DFT results

We ran GGA-PBEsol on Cu substituting for Au (CuAu) in trigonal ZnAg7Au3 [P3] (1 of 9 replaced) and found that its energy of substitution is 0.4 eV.
We ran GGA-PBEsol on B substituting for C (BC) (site 2 of 3) in rhombohedral TiTa4C5 [R-3m] (1 of 20 replaced) and found that its energy of substitution is 0.1 eV.